1. VPt2Se4Te2 in C2/m, +1.6% uniaxial strain along [010]: vdW-DF average DOS within approximately ±0.2 eV of the Fermi level 0.557 states/eV per atom, spin polarization ratio near the Fermi energy 61.80 %, largest atomic spin magnetic moment 1.703 μB
2. InGaAsSb in R3m: PBE+D3(BJ) average DOS within approximately ±0.2 eV of the Fermi level 0.111 states/eV per atom
3. TaMoN2 in Pmm2: PBE average DOS within approximately ±0.2 eV of the Fermi level 0.397 states/eV per atom, average vF 4.355 10⁵ m/s, G_Hill 181.9 GPa, modulus of elasticity (Hill average) 462.7 GPa, polarization-averaged intraband plasma energy 4.629 eV, directionally averaged resistivity–mean free path product 11.41 10⁻¹⁶ Ω m²
4. ScGaAl2P4 in P4/mmm: PBE+D2 average DOS within approximately ±0.2 eV of the Fermi level 0.286 states/eV per atom